First-principles data

Compound & Space group & System & Method & Remark & Result & measured \\
\hline
In4 Ir1 La1 & Pmma & point defect v(La)^0, calculated in a cell of 24 atoms & HSE06 & doubtful: the average over energy may be far from the value at the Fermi level itself, and can even change the other way & electronic DOS in a window of about ±0.4 eV centered on the Fermi energy 0.251 states/eV per atom & - \\
Hf2Si & I4/mcm & - & MVS & - & electronic DOS in a window of about ±0.4 eV centered on the Fermi energy 0.339 states/eV per atom & - \\
Ge2 Hf3 & P4/mbm & point defect Bi(Hf) (4-fold site), 1 of 18 replaced & BLYP & - & electronic DOS in a window of about ±0.4 eV centered on the Fermi energy 0.590 states/eV per atom & - \\
B2CS & I-42d & - & MVS & - & CBM effective mass 0.34 m0 & - \\
Au1 Co1 Ir2 La6 & R3 & point defect Mn(Ir) (next to 1 Co and 6 La), 1 of 6 replaced & r²SCAN+rVV10 & - & substitution energy 2.37 eV & - \\
stannite Cu2ZnGeSe4 & I-42m & - & HISS & doubtful & theoretical max. energy gap near EF 1.237 eV & Cu2ZnGeSe4 (tetragonal): band gap = 1.63 eV \\
rhombohedral KNbO3 & R3m & Ga substituting for Nb, 1 in 9 & LDA & doubtful: the moment doesn't fit the electron count, so bands are partly filled on this k-mesh & total magnetic moment per cell 1.838 μB; highest spin magnetic moment among all atomic sites 0.081 μB & - \\
Ga2 Hg1 S2 Se2 & P1 & point defect v(Hg)^0, 35-atom simulation cell, with respect to the elemental phases & r2SCAN & - & E_f 2.34 eV & - \\
HfTaCN & P3m1 & (11-20) surface, 6.2 Å film & EV93 & - & electronic DOS in a window of about ±0.2 eV centered on the Fermi energy 0.543 states/eV per atom & - \\
Ca3 Mg2 Nb1 O6 & C2 & - & r2SCAN & - & mean separation ⟨d⟩ between magnesium and its 6 closest neighbors 2.200 Å; mean separation ⟨d⟩ between calcium and its 6 closest neighbors 2.352 Å & - \\
Cd4 Hg3 Te7 & Imm2 & point defect Te(Hg)^0 (site 2 of 3), calculated in a cell of 28 atoms & vdW-DF3-opt1 & - & theoretical HOMO-LUMO gap 0.000 eV & - \\
Sr4Cd2BiSb3 & Cm & - & vdW-DF-cx & doubtful: it includes the strain energy of another functional's geometry & energy of mixing ΔE_mix (reference states: Sr2CdSb2 and Sr2CdBi2, both in space group Cmc21) 0.039 meV atom⁻¹ & - \\